rev-vdW-DF2 predicts that Ir-substituted NbSi2(10-12) (Si-terminated, one Si → Ir, site depth 1.9 Å) has a height of Ir above the clean surface's top atoms of -1.82 Å, a displacement of Ir from the lattice site of 0.11 Å, a distance from Ir to the nearest Si of 2.50 Å, a distance from Ir to the nearest Nb of 2.62 Å, a Bader charge of Ir of -1.27 e and a largest displacement of a host atom of 0.17 Å.
rev-vdW-DF2 predicts that substitutional Ir at a top-layer Si site of the Si-terminated tetragonal MoSi2(112) surface (relaxed Ir position: off-site) (remark: a whole plane shifted sideways, so it may depend on the slab's size) has a height of Ir above the clean surface's top atoms of -0.03 Å, a displacement of Ir from the lattice site of 0.83 Å, a distance from Ir to the nearest Si of 2.35 Å, a distance from Ir to the nearest Mo of 2.56 Å, a Bader charge of Ir of -1.23 e and a largest displacement of a host atom of 0.85 Å.